Simulation summary

compound & space group & case & method & result \\
\hline
As2Ga3P & P63mc & - & DFT (PBEsol) & E_f -0.33 eV atom⁻¹ \\
NbS4Sn & - & two-dimensional crystal & DFT (r2SCAN) & WF 5.68 eV \\
Hf2O8SiZr & I-4m2 & +0.75% biaxial strain in the (001) plane & hybrid DFT (HSE06) & computed min. direct gap 6.027 eV \\
GeSi4C5 & R3m & on the lattice of SnSi4C5 & DFT (PBE) & mean nearest-neighbor separation 1.949 Å; average nearest-neighbor distance at the 4-coordinate Ge site 2.003 Å \\